{"compound": "reaction O2* → 2 O* on Ru(0001) precovered with 1.3 chd per nm²", "system": "1.59 nm² cell, chd: 1,3-cyclohexadiene", "method": "RPBE//rev-vdW-DF2", "remark": "an adsorbed state may be short-lived; the search may have missed a lower arrangement of the layer; the saddle is mainly another motion than the bond's breaking", "activation barrier from the adsorbed reactant [eV]": 0.01}
{"compound": "elementary step cyclo[CH2CH2CH2CH2CH2CH2CH2CH]* → cyclo[CH2CH2CH2CH2CH2CH2CHCH]* + H* on the Rh(111) surface", "method": "RPBE//rev-vdW-DF2", "remark": "the top lies below the separated reactants or products", "activation barrier from the adsorbed reactant [eV]": -0.02}
{"compound": "CH3C(CH3)NCCH3(a) → CH3C(CH2)NCCH3(a) + H(a) on the Si-terminated (111) face of CoSi2", "method": "r²SCAN+rVV10//rev-vdW-DF2", "remark": "the same calculation in rev-vdW-DF2 missed its lab check", "activation barrier from the adsorbed reactant [eV]": 0.92}
{"compound": "*COOH → *CO + *OH on the Si-terminated (111) facet of C54-TiSi2", "method": "r²SCAN+rVV10//rev-vdW-DF2", "remark": "the same calculation in rev-vdW-DF2 missed its lab check", "activation barrier from the adsorbed reactant [eV]": 0.76}
{"compound": "elementary step BNB* + * → BN* + B* on Ir(111)", "method": "rev-vdW-DF2", "remark": "this method missed its lab check", "activation barrier from the adsorbed reactant [eV]": 1.63}
{"compound": "elementary step BHF2* + * → BHF* + F* on Mo(111)", "method": "optB88-vdW//rev-vdW-DF2", "remark": "the same calculation in rev-vdW-DF2 missed its lab check", "activation barrier from the adsorbed reactant [eV]": 0.36, "energy of the transition state relative to the gas-phase reactant [eV]": -0.83}
{"compound": "the reaction Ni(CH3CH(CH3)NC(CH3)NC(CH3)CH3)(iPr-amd)* → Ni(iPr-amd)* + CH3CH(CH3)NC(CH3)NC(CH3)CH3* on Al/Ni-terminated NiAl(110)", "system": "iPr-amd: N,N'-diisopropylacetamidinate", "method": "RPBE//rev-vdW-DF2", "activation barrier from the adsorbed reactant [eV]": 0.64}
{"compound": "surface reaction CH2CC_ads → CHCC_ads + H_ads on IrAl(110), Al/Ir termination", "method": "RPBE//rev-vdW-DF2", "activation barrier from the adsorbed reactant [eV]": 1.35}
{"compound": "reaction Mo((CH3)3CN)2(N(CH3)2)* → Mo((CH3)3CN)2* + N(CH3)2* on Si-terminated hexagonal MoSi2(10-11)", "method": "rev-vdW-DF2", "remark": "this method missed its lab check", "activation barrier from the adsorbed reactant [eV]": 0.32}
{"compound": "CH3CHCH(a) → CH3CCH(a) + H(a) on the Si-terminated (111) face of NiSi2", "method": "rev-vdW-DF2", "remark": "this method missed its lab check", "activation barrier from the adsorbed reactant [eV]": 1.35}
{"compound": "reaction Ni(tmeda)Cl2* → Ni(CH3N(CH2)CH2CH2N(CH3)CH3)Cl2* + H* on Ni/Si-terminated NiSi(111)", "system": "tmeda: tetramethylethylenediamine", "method": "rev-vdW-DF2", "remark": "this method missed its lab check; it probably has a faster way to split", "activation barrier from the adsorbed reactant [eV]": 1.63, "energy of the transition state relative to the gas-phase reactant [eV]": -0.58}
{"compound": "the reaction Al(CH3)2Cl* → Al(CH3)Cl* + CH3* on Al-terminated θ-CuAl2(001) precovered with 21.9 Cu per nm²", "system": "1.46 nm² cell", "method": "RPBE//rev-vdW-DF2", "remark": "the surface itself rearranges; the layer rearranges into a lower form than its reference; an adsorbed state may be short-lived; it may split as it lands; the layer has a lower arrangement that the search missed; the barrier may be too high, as the path starts above the reactants' lowest state; counts from the reactant's rearranged layer; the top may be too high, as its layer is in a higher form than the reactant's; the layer is metastable", "activation barrier from the adsorbed reactant [eV]": 0.98}